* MgZn2CdS2Se2 [Pm, #6]: DFT-PBEsol mean electronic relative permittivity 6.159, long-wavelength refractive index (mean over directions) 2.482
* Mg2CdZnTe2Se2 [Pmm2]: DFT-PBEsol (remark: doubtful) mean electronic relative permittivity 6.647, long-wavelength refractive index (mean over directions) 2.578
* BaSr3Sn2Te6 [Cm, #8]: DFT-PBEsol (remark: doubtful) mean electronic relative permittivity 9.530, long-wavelength refractive index (mean over directions) 3.087
* TiSnPtS6 [R3]: DFT-r2SCAN (remark: doubtful) mean electronic relative permittivity 10.52, long-wavelength refractive index (mean over directions) 3.244
* CsRbNa2SeTe [P4mm, #99]: DFT-PBEsol mean electronic relative permittivity 4.279, long-wavelength refractive index (mean over directions) 2.069, birefringence (extraordinary less ordinary index) -0.010
* NaLi2Nb3O6 [Cm, #8]: r²SCAN+D3(BJ)-ATM mean electronic relative permittivity 7.961, long-wavelength refractive index (mean over directions) 2.822
* Al4PAs2Sb [P-4m2, #115]: DFT-PBEsol (remark: doubtful) mean electronic relative permittivity 10.08, long-wavelength refractive index (mean over directions) 3.174
* Ba4P2O [Cmce, #64]: DFT-r2SCAN (remark: doubtful) mean electronic relative permittivity 6.989, long-wavelength refractive index (mean over directions) 2.644
* SrMg2Zr3N6 [C2/m, #12]: DFT-PBEsol (remark: doubtful) mean electronic relative permittivity 9.563, long-wavelength refractive index (mean over directions) 3.092
* Cs3KRb2Au3Cl3 [Cm, #8]: r²SCAN+D4 mean electronic relative permittivity 3.005, long-wavelength refractive index (mean over directions) 1.734
* rock-salt SrPo: DFT-PBEsol mean electronic relative permittivity 7.213, long-wavelength refractive index (mean over directions) 2.686, birefringence (extraordinary less ordinary index) 0.000
* In5AlP6 [P3m1, #156]: DFT-PBEsol (remark: doubtful) mean electronic relative permittivity 10.31, mean lattice thermal conductivity at 300 K 31.64 W/(m K), lattice thermal conductivity across the c axis at 300 K 35.70 W/(m K), lattice thermal conductivity along the c axis at 300 K 23.53 W/(m K), mean lattice thermal conductivity at 300 K with a single isotope of each element 31.79 W/(m K), long-wavelength refractive index (mean over directions) 3.211
* Al3AsSb2 [I-4m2]: HLE16 mean electronic relative permittivity 9.341, long-wavelength refractive index (mean over directions) 3.056
* BaAlGaO4 [Cc]: AK13 mean electronic relative permittivity 2.837, long-wavelength refractive index (mean over directions) 1.684
* CdCN2 [I-42d, #122]: GAM mean electronic relative permittivity 3.327, long-wavelength refractive index (mean over directions) 1.824, birefringence (extraordinary less ordinary index) 0.399
* Cs2RbKCl3F [Pm, #6]: DFT-r2SCAN mean electronic relative permittivity 2.254, long-wavelength refractive index (mean over directions) 1.501